First-principles data

Calculations on a (10-10)-oriented surface of U$_{4}$ReOsAl$_{6}$ intermetallic in P-3m1 (13.6 Å slab) with GGA-PBEsol yield a calculated band gap of 0.00 eV.

Calculations on Ge substituting for Sb in EuCuSb in P63/mmc (1 in 8) with HSE06 hybrid DFT (remark: doubtful) yield a density of electronic states g(E) within roughly 0.4 eV on either side of the Fermi level of 0.206 states/eV per atom.